formula, space group, system, method, remark, formation energy [eV per atom], experiment
SnO₂ (tin(IV) oxide), P6₂22, -, PBEsol, -, -1.3, "SnO2 (tetragonal, P42/mnm): formation enthalpy -577.6 kJ/mol (298.15 K)"
magnesium zinc cadmium telluride (Mg₃Zn₂CdTe₆), P31m, -, PBEsol, -, -0.6, -
titanium aluminum iodide (Ti₅AlI₂), I4/mmm, "two-dimensional (2D) nanosheet, 1L", PET-OMat-S (machine-learned potential), doubtful: it includes the strain energy of another functional's geometry, -0.4, -
LaSO, Cmce, -, LDA, doubtful: it includes the strain energy of another functional's geometry, -2.9, -
TaVNbTe6, Cm, -, r2SCAN+rVV10, doubtful: it includes the strain energy of another functional's geometry, -0.4, -
TiSiC₂, R3m, -, LDA, doubtful: it includes the strain energy of another functional's geometry, -0.1, -
GeTiO₃, R3̄, -, MACE-MPA-0 (machine-learned potential), doubtful: it includes the strain energy of another functional's geometry, -2.4, -
CaBAs, C2/m, -, PBEsol, -, 0.2, -
Ni-Al compound Ni₂Al₅, C2/m, -, PET-OMat-S (machine-learned potential), -, -0.3, -
hexagonal caesium magnesium chloride, -, -, LDA, doubtful: it includes the strain energy of another functional's geometry, -2.2, -
Ba-In compound BaIn₄, I4/mmm, -, PBEsol, -, -0.4, -
YNbO₄ (yttrium orthoniobate), P2₁/c, -, PBE, -, -3.1, -
tantalum niobium germanide (Ta₂NbGe₆), C222, -, MACE-MPA-0 (machine-learned potential), -, -0.3, -
AlInPAs, Pm, -, PET-OMAD-S (machine-learned potential), -, -0.3, -
Rb₂FCl, P4/mbm, -, PBEsol, doubtful: it includes the strain energy of another functional's geometry, -2.3, -
zirconium tungsten nitride (ZrWN₂), P6̄, -, LDA, doubtful: it includes the strain energy of another functional's geometry, -1.4, -